Simulation summary

Q: What does r2SCAN give for an O atom (bonded to 3 Ga; 3.06 Å from the defect) at an O vacancy holding one H (charge +1; as H on metal; the missing O was bonded to 1 In and 2 Ga; nearest metals Ga at 2.0 Å, In at 2.1 Å, Ga at 3.0 Å, Ga at 3.1 Å and Ga at 3.6 Å) in amorphous In-Ga mixed oxide with a molar In-to-Ga ratio of 1:5 (remark: not checked against measurements; a learned potential made the glass; without the cell's charged background, about 0.2 eV higher per unit of positive charge; with the core hole its sign may differ)?
A: The initial-state oxygen 1s core-electron binding energy minus its mean value in the film without defects is 0.21 eV and the defect-induced initial-state shift in the O 1s binding energy of the same atom is 0.02 eV.

Task: estimate the r²SCAN+rVV10//rev-vdW-DF2 result for the SiH3Cl* → SiH3* + Cl* step on PtSi(011) with Si termination, axes b < a < c, and 17.7 Pt per nm² preadsorbed (supercell area of 1.58 nm²) (remark: not checked against measurements; an adsorbed state may be short-lived; it may split as it lands; a bond is so stretched that an adsorbate may be little more than its pieces).
Answer: ΔEr (each adsorbed species calculated separately) -1.38 eV

Q: What does PBEsol on rescaled r²SCAN geometries give for one Br atom captured by the Al monovacancy in Ir-Al compound IrAl in No. 221 (Br coordination: 8 Ir + 6 Al) (remark: not checked against measurements; the real crystal is probably full of vacancies, unlike this ideal one; the small cell strains the interstitial, raising its energy)?
A: The vacancy trapping energy of interstitial bromine neglecting zero-point energy (positive when trapping is favorable) is 5.71 eV and the Br–vacancy binding energy (relative to interstitial Br, positive for attraction, with r2SCAN ZPE correction) is 5.73 eV.

Q: What does HISS give for F on O's site next to a vacancy of O in α-Al2O3 in R-3c (net spin 0 μB at charge +1 and 1 μB at charge 0, in a metastable form at charge +1) (remark: this method missed its lab check)?
A: The (+1/0) thermodynamic transition level above the valence band edge is 7.42 eV and the donor ionization energy (+1/0) is 2.02 eV.

Task: estimate the r²SCAN on r²SCAN+rVV10 geometries result for an N atom (in C4H13N2OTi; bonded to 2 C and Ti; one of 2 alike) of the adsorbed product of the step O-Ti(NMe2)3* + OH → O-Ti(NMe2)2(OH)* + NMe2 (earlier: Ti(NMe2)4 binds at O-H and loses NMe2 as HNMe2) on hydroxylated anatase TiO2(001) surface (4.7 terminal OH/nm²) (areal coverage of 0.78 per square nanometer) (remark: the real surface's full reconstruction is left out; the product may have lower forms).
Answer: Bader charge on N in the ground state -1.25 e, Bader charge of N with the core hole (hole charge included) -1.18 e, change in adsorbate Bader electron population from the ground state to the core-hole state (overestimates electron transfer) 0.15 and initial-state ΔBE(N 1s) range across like atoms (max − min) 0.10 eV

Task: estimate the RPBE result for silicon(IV) oxide in No. 92 (low-cristobalite structure, pulled along [110], all other stress components zero).
Answer: true stress in tension at 1% strain 0.61 GPa, true stress in tension at 2.5% strain 1.57 GPa and true stress in tension at 5% strain 3.21 GPa

Task: estimate the PBEsol (partly with r²SCAN force constants) + T-matrix and Boltzmann transport result for interstitial Si in β-Ga2O3 in C2/m (charge +4, no free-carrier scattering, 1e20 defects/cm³, averaged over directions) (remark: the same calculation in r2SCAN missed its lab check on dopants that give free carriers; the defect's scattering is probably a little low; rough, as a distortion around the defect is nearly unstable).
Answer: phonon thermal conductivity at room temperature including only the defect's force-constant perturbation and not its mass 8.58 W/(m·K)

Task: estimate the HSE06 result for the W-vacancy pair (W_In–V_Ga) in indium gallium zinc oxide in No. 10 (with an ordered cation distribution, In sublattice site surrounded by 6 O at 2.19 Å on average, net spin moment 0 μB when the charge is 0 and 1 μB when it is -1, in a metastable geometry when it is 0) (remark: the same atoms are lower as another defect; from an extrapolated curve; such values missed their lab check).
Answer: relaxation energy in charge state -1, from the equilibrium geometry of charge state 0 1.14 eV and Huang-Rhys parameter for charge state -1, from the relaxed geometry of charge state 0 47

Q: What does RPBE//r²SCAN+rVV10 give for the etch step (*Cl)2(*PH)GaCl → the surface without it + GaCl3(g) (GaCl3 leaving; once the site has reacted with 3 HCl) on clean GaP(110) (1.25 nm² supercell) (remark: not checked against measurements)?
A: The reaction energy to the separated products is 0.59 eV.

Task: estimate the DD-r²SCAN result for the As vacancy (V_As) in cubic boron monoarsenide (spin magnetic moments of 0 and 1 μB in charge states +1 and 0, respectively) (remark: the same atoms are lower as another defect; such barriers missed their lab check, and real ones can be far lower).
Answer: height of the crossing point above the initial-state minimum in the configuration coordinate diagram, hole capture at q = 0 1.46 eV and hole capture barrier from Marcus theory (initial charge state 0) 1.57 eV

Task: estimate the r²SCAN-D4/SMD//B3LYP-D4 with 12 explicit outer waters result for the deprotonation of [Y(H2PO4)(H2O)7]²⁺ in water to give [Y(HPO4)(H2O)7]⁺ and H⁺ (ligand, in any protonation state: phosphate) (remark: the same calculation in ωB97M-V/SMD missed its lab check; the method's mean absolute error on like measurements is 2.6 log units).
Answer: pK_a at 25 °C -1.8

Q: What does LAK ΔSCF on r²SCAN geometries give for a Zn atom (with a share of the trapped electrons; neighbours O at 1.97 and 2.09 Å; nearest metal Ga at 2.42 Å; 1.5 Å from the defect) at an O vacancy with one H 3.4 Å away (charge -1; as H on metal; the missing O was bonded to 1 Ga and 3 Zn; the metals nearest to the vacant site are Zn at 1.5 Å, Ga at 1.6 Å, Zn at 2.8 Å, Zn at 3.3 Å and Zn at 3.4 Å) in amorphous oxide with a metal composition of In:Ga:Zn = 1:1:2 (remark: not checked against measurements; a learned potential made the glass; metals trap two of the electrons, and in HSE06 such forms are almost never as stable as charge +1; without the cell's charged background, about 0.2 eV higher per unit of positive charge)?
A: The Zn 2p core-level binding energy shift relative to the Zn average in the defect-free film is 0.61 eV.

Q: What does PBEsol on HSE06 geometries give for Si-site Pd (Pd_Si) in beta-trisilicon tetranitride (charge -3, spin 1/2, about C1 symmetry, nucleus: Si with 4 N at 1.65 to 1.77 Å, 3.22 Å from the atom with the most spin)?
A: The spin density integrated over the atom's Voronoi cell is 0.008 electrons.

Task: estimate the r2SCAN result for an excess La atom in non-crystalline In2O3 (q = +3 e, averaged over the simulation cells) (remark: not checked against measurements; a learned potential made the glass; a lower path may be missing).
Answer: barrier for 10 Å migration out of its deepest site 3.97 eV

Q: What does r²SCAN+rVV10//rev-vdW-DF2 give for the reaction 2 Ni(iPr-amd)2(g) + 3/2 SiH3Cl(g) → Ni2Si(s) + 4 CH3CH(CH3)NC(CH3)NC(CH3)CH3(g) + 1/2 SiHCl3(g) + 4 H2(g) (iPr-amd: N,N'-diisopropylacetamidinate) (remark: this method missed its lab check, putting depositions too far uphill)?
A: The ΔEel for the reaction is 0.23 eV, the free energy change of the reaction at 200 °C, 1 bar of each gas is -4.29 eV, the free energy change of the reaction at 300 °C, 1 bar of each gas is -5.08 eV and the free energy change of the reaction at 400 °C, 1 bar of each gas is -5.87 eV.

Q: What does HSE06 ΔSCF on r²SCAN+rVV10 geometries give for a surface Hf atom (bonded to 4 F and 4 O; 2.2 Å below the adsorbate-free surface's top heavy atom) beside intact adsorbed AsH3 on fluorinated monoclinic HfO2(-111) surface (18.3 F/nm²) (areal coverage of 0.76 per square nanometer) (remark: its lab check passed, but had no case like this; the surface is metastable, as it has a lower form; its calibration, in a metal, may not carry over; a bond of the surface opens; less sure for a transition metal in a compound)?
A: The binding energy Eb of the hafnium 4f7/2 level with respect to the vacuum level of the surface without adsorbates (calibrated to one measured line) is 24.92 eV.

Q: What does r²SCAN with HSE06 band edges give for Bi on Al's site in GaAl3P4 in P-43m (an ordered alloy)?
A: The highest stable charge state is 2 e and the lower end of the stable charge-state range is 0.00 e.

Q: What does r2SCAN give for an O atom (bonded to 1 In, 1 Ga and 2 Zn at 1.94 to 2.11 Å) in amorphous In-Ga-Zn oxide (In:Ga:Zn = 4:1:1) (defect-free, quenched sample 6) (remark: such values missed their lab check; a learned potential made the glass; the sign means little, as η is near 1)?
A: The ¹⁷O NMR quadrupolar coupling parameter C_Q is 1.54 MHz and the electric-field-gradient (EFG) asymmetry η is 0.92.

Q: What does HSE06 on r²SCAN geometries give for an O atom (bonded to 3 In; 2.36 Å from the defect) at interstitial H (charge -1; as H on metal; nearest metals In at 1.9 Å, In at 2.0 Å, In at 2.3 Å, Ga at 3.2 Å and In at 3.3 Å) in amorphous In-Ga mixed oxide with a molar In-to-Ga ratio of 2:1 (remark: such values missed their lab check; a learned potential made the glass; usually not the lowest form at this charge; the sign means little, as η is near 1)?
A: The ¹⁷O NMR quadrupolar coupling parameter C_Q is -3.96 MHz.

Q: What does RPBE//r²SCAN+rVV10 give for the etch step *WBr4 + *Br → WBr5(g) (the W is an adatom, and takes Br from the terrace) on W(110) whose terrace holds 3.5 Br atoms per nm² (1.13 nm² supercell) (remark: not checked against measurements; a higher saddle may lie on the way; other bonds change too; the open-shell product is less sure; the saddle may be that of another motion)?
A: The overall barrier including desorption (largest rise from any state to a later one) is 4.01 eV.

Task: estimate the rev-vdW-DF2 result for the dissociation of adsorbed BH3 into adsorbed BH2 and H on Cl-precovered Ir(111) (7.8 Cl atoms per nm²) (supercell area of 1.03 nm²) (remark: this method missed its lab check on clean surfaces' barriers; the search may have missed a lower arrangement of the layer; any barrier to entering the layer is left out; the saddle is mainly another motion than the bond's breaking; further bonds break past the saddle; the top lies below the separated reactants or products).
Answer: saddle-point energy with respect to the gaseous reactant -1.73 eV

Task: estimate the PBEsol result for W substituting for Al at the Σ7 (321)[-111] symmetric tilt grain boundary in CsCl-type RuAl (one solute atom per 1.00 nm²) (remark: not checked against measurements).
Answer: E_seg,min (from a substitutional site in bulk RuAl, negative if bound) 0.20 eV

Q: What does rev-vdW-DF2 give for Al(CH3CH(CH2)CH3)3 adsorbed on Al/Ni-terminated NiAl(110) precovered with 1.2 acac per nm² (1.64 nm² cell, acac: acetylacetonate)?
A: The q_Bader(ads) is -0.22 e, the ΔΦ (after minus before adsorption) is 0.26 eV and the top harmonic vibrational frequency of the adsorbed species is 3006 cm⁻¹.

Q: What does HSE06 on r²SCAN geometries give for an In atom (neighbours O at 2.10, 2.12, 2.13, 2.14 and 2.37 Å; nearest metal In at 3.11 Å; 2.0 Å from the defect) with the most spin in its sphere at an O vacancy with one H 3.6 Å away (charge 0; as H on metal; the missing O was bonded to 4 In; the metals nearest to the vacant site are In at 2.0 Å, In at 2.2 Å, In at 2.4 Å, In at 2.5 Å and In at 3.5 Å) in amorphous In-Zn mixed oxide with a molar In-to-Zn ratio of 5:1 (remark: not checked against measurements; a learned potential made the glass; it may ionize in a larger cell; this method's Ga and In couplings were 30 to 70% too small in two measured radicals; the isotropic part lacks core polarization; this form is never the stable one in HSE06)?
A: The ¹¹⁵In isotropic hyperfine coupling constant is 1558 MHz, the smallest-magnitude eigenvalue of the In-115 hyperfine matrix is 1505 MHz, the ¹¹⁵In hyperfine interaction along the principal axis of second-strongest coupling is 1508 MHz and the largest-magnitude principal value of the ¹¹⁵In hyperfine tensor is 1660 MHz.